Calculated properties

[r²SCAN on HSE06 geometries] ZB gallium arsenide, silicon dopant on an arsenic site paired with an arsenic monovacancy, charge -1, spin 1/2, about C1 symmetry, nucleus: Si with 4 Ga at 2.35 to 2.41 Å, part of the defect, 4.6 Å from the atom with the most spin (remark: this charge is never the stable one): net unpaired spin inside the atomic Voronoi polyhedron = 0.002 electrons
[r²SCAN] interstitial O near the interface of Al2O3 on cation-terminated In0.5Ga0.5As(001), 6.0 Å into the In0.5Ga0.5As from interface 2, the lower cation-terminated (001) face of In0.5Ga0.5As against Al2O3, bonded to 1 As + 1 Ga + 1 In at charge +2, bonded to 2 Ga + 2 In at charge -2 (remark: one site in one model; its depth differs with its charge; the same calculation in HSE06 missed its lab check): spacing of the (q/q−1) and (q+1/q) charge transition levels, U_eff = ε(q/q−1) − ε(q+1/q), at q = +1 = -0.21 eV
[PBEsol on HSE06 geometries] monoclinic HfO2 (space group P21/c), W on Hf's site next to a vacancy of O, charge -1, spin 3/2, on the O site with 3 Hf at a mean 2.08 Å, about C1 symmetry, nucleus: O with 1 W at 2.13 Å and 3 Hf at 2.13 to 2.21 Å, 2.13 Å from the atom with the most spin: isotropic ¹⁷O hyperfine constant A_iso = -1.17 MHz, anisotropic ¹⁷O hyperfine coupling constant b (A∥ = a + 2b) = 2.60 MHz, ¹⁷O C_Q = -1.65 MHz, net unpaired spin inside the atomic Voronoi polyhedron = 0.146 electrons
[HSE06] an O vacancy near the interface of SiO2 on Si0.5Ge0.5(001) strained to Si, 0.4 Å into the amorphous SiO2 from interface 1, at a site bonded to 2 Si (remark: one site in one model; one charge is only metastable; this method missed its lab check; includes rebonding): mass-weighted displacement ΔQ between charge states +2 and 0 = 12.4 amu^½ Å
[r²SCAN+rVV10] α-quartz SiO2(0001) surface with 9.7 geminal silanols/nm², band of the Si-O stretch of OH bonded to Si (the lower in wavenumber of 2 such; one mode per cell) at the reacting site after the step O-H* + SiMe3(NMe2) → O-SiMe3* + HNMe2, supercell cross-section 1.4 nm² (remark: such values missed their lab check in r2SCAN+rVV10; the product may have lower forms; less sure, as it couples to atoms that were held): harmonic frequency ω = 953 cm^-1, harmonic frequency ω of the deuterated analog (D for H) = 953 cm^-1
[r²SCAN+rVV10] bilayer of α-In2Se3-type Al2Te3 (fourfold side up) on α-In2Se3-type Al2Te3 (fourfold side down) with its upper layer shifted 1/6 of the cell's long diagonal from AbBcA AcBbA stacking, sites lettered from the bottom, anions in capitals, AbBcA BaCcB is at 1/3 (remark: not checked against measurements): total energy minus that of the AbBcA BaCcB-stacked structure = 51.43 meV per unit cell, interlayer spacing d (between the facing atomic planes) = 3.870 Å, electrostatic potential of the top vacuum region relative to the bottom one = 18.3 mV
[DD-PBE0 on HSE06 geometries] rutile tin dioxide (space group No. 136), mercury dopant on a tin site, charge 0, spin 1, about D2h symmetry, nucleus: O with 3 Sn at 2.06 to 2.07 Å, 4.68 Å from the atom with the most spin, mean of 2 alike: isotropic ¹⁷O hyperfine constant A_iso = -4.71 MHz, anisotropic ¹⁷O hyperfine coupling constant b (A∥ = a + 2b) = -2.35 MHz, ¹⁷O C_Q = 6.72 MHz, net unpaired spin inside the atomic Voronoi polyhedron = 0.026 electrons
[PBEsol on rescaled r²SCAN geometries] Al3Ru2 (space group No. 139), freestanding 0.36 nm thick membrane with (101) surface orientation, made, 6 atomic planes, both surfaces truncated at the Al plane 0.58 Å above the next Al plane (remark: this method missed its lab check on elements' work functions; partly reconstructed from the ideal cut): work function Φ = 3.77 eV